First-principles data

orthorhombic Al4As3Bi [Amm2, orthorhombic] was studied in DFT-r2SCAN, where its average volume per atom equals 25.0 Å3/atom.

Within DFT (LDA), tetragonal MgCuP [P4/nmm, tetragonal] is found to have an average volume per atom of 14.4 Å3/atom.

Within rSCAN, cubic VMnGa2 [F-43m, cubic] (remark: doubtful: a missing or small moment may come from starting with too little spin, or none) is found to have an average volume per atom of 12.8 Å3/atom.

Within PET-OMat-S+D3(BJ) (machine-learned potential), rhombohedral Bi3SbSe2Te4 [R3m, rhombohedral] is found to have an average volume per atom of 31.5 Å3/atom.

Within DFT-HSE06, Ta2CoAl3 [R-3m] (at 2.5 GPa) is found to have an average volume per atom of 14.3 Å3/atom.

Within DFT-PBEsol, orthorhombic MgLuAlO4 [Imma, orthorhombic] is found to have an average volume per atom of 11.5 Å3/atom.

Within SG4, monoclinic Mg2CuInSe4 [Cm, monoclinic] is found to have an average volume per atom of 25.0 Å3/atom.

Within MACE-MPA-0 (machine-learned potential), orthorhombic Sr2CdO3 [Immm, orthorhombic] is found to have an average volume per atom of 16.9 Å3/atom.